Simulation summary

O6RuSr3 (No. 148), neutral strontium monovacancy, supercell size: 40 atoms, reference: pure elements; AM05 (remark: doubtful: it includes the strain energy of another functional's geometry); energy of formation: 6.72 eV
GaSr3Zn3(001) surface (No. 2), film 14.6 angstroms in thickness; rev-vdW-DF2 (remark: doubtful: it includes the strain energy of another functional's geometry); E_surf: 0.78 J/m2